Computed values

Formula; Case; Method; Remark; Defect density required to reduce the lattice thermal conductivity by 10% at room temperature [cm⁻³]; Defect density required to reduce the lattice thermal conductivity by 50% at room temperature [cm⁻³]
InAs; F_As, neutral, F relaxed off-center, resembling a vacancy-interstitial pair; r2SCAN + T-matrix and Boltzmann transport; "this method missed its lab check; the host's gap nearly or wholly closes in this functional; rough, as a distortion around the defect is nearly unstable"; 2.7e+18; 4.3e+19